Simulation summary

With r2SCAN, we obtain for Ni8Pt in #139 a mass density of 11.02 g/cc, an E_hull (compound itself excluded from the hull) of 8 meV atom⁻¹, an atomisation energy per atom of 4.78 eV per atom and a total DOS at the Fermi energy of 1.18 per eV per atom.
Calculations on Se3SnZn in #20 with r²SCAN+rVV10 yield an atomic volume of 27 Å3/atom.
Calculations on AsBiSTe2 in #160 with rev-vdW-DF2 yield an atomic volume of 28 Å3/atom.
Calculations on B2S3Si in #148 with r2SCAN yield a shear modulus μ of 16 GPa and an E of 40 GPa.
Calculations on CoBO3 in R-3c (wavelength: 193) with HSE06 with independent particles, at long wavelengths yield a static refractive index (HSE06, independent-particle approximation) of 2.13 and a zero-frequency IPA birefringence from the HSE06 band structure of 0.079.
Calculations on AcB6LuO18Ra6 in #148 with PBE0 yield a net magnetic moment μ of 0.0 μ_B/atom.
With r²SCANh, we obtain for La3Ga5O12 in Ia-3d a static dielectric constant of 13.
With LDA, we obtain for Zr3Rh2IrIn3 in P-6 a net magnetic moment μ of 0.0 μ_B/atom.
With AMSET (r²SCAN's bands fitted to HSE06's, with spin-orbit coupling), we obtain for tetraarsenic trisulfide in #160 (temperature: 600, bands: hse06, carriers: holes, doping: 21) a Fröhlich scattering fraction for holes in the impurity-free crystal at 600 K of 62 %, a 1/τ_POP (holes, pure crystal, 600 K) of 92.1 per ps and a Seebeck coefficient α from AMSET at a p-type doping level of 10²¹ cm⁻³ and 600 K of 124 μV/K.
With r²SCAN's bands fitted to HSE06's (with spin-orbit coupling), we obtain for InRh3S6 in #141 (temperature: 900, bands: hse06, carriers: holes, doping: 19) a HSE06 band gap of the underlying bands, including spin–orbit coupling of 1.38 eV.
With r2SCAN, we obtain for θ-dinickel silicide in #194 a net magnetic moment μ of 0.0 μ_B/atom.
Calculations on BiCl6Lu in #148 with r²SCAN+rVV10 yield an atomic volume of 27 Å3/atom.
With r²SCANh, we obtain for Li8O6Tc in #148 a highest magnetic moment on any atom of 1.79 μ_B, a magnetisation μ0M of 0.00 T and an energy of the lowest non-ferromagnetic order relative to the ferromagnetic state of -3 meV per magnetic atom.
With r2SCAN, we obtain for Ag3Pd4Zn in #166 (spin-orbit: if heavy) a r2SCAN resistivity of a square wire of width 8 nm at room temperature, including any spin-orbit correction of 9.3 micro-ohm cm.
Calculations on the Bi2FeGaO6 (0001) surface in #146 with r²SCAN+U (remark: may be polar) yield a surface energy per unit area of 1.0 J/m².
With r²SCAN+rVV10, we obtain for KNbS2 in #194 a shear modulus μ of 52 GPa and an E of 127 GPa.